Ga1 Mg1 Ni2 in P4/mmm was studied in optB86b-vdW, where its density of states within about 0.4 eV of the Fermi level equals 0.523 states/eV per atom.
Within MS2, WSn3Se8 in P3m1 (remark: doubtful: the average over energy may be far from the value at the Fermi level itself, and can even change the other way) is found to have a density of states within about 0.4 eV of the Fermi level of 0.204 states/eV per atom.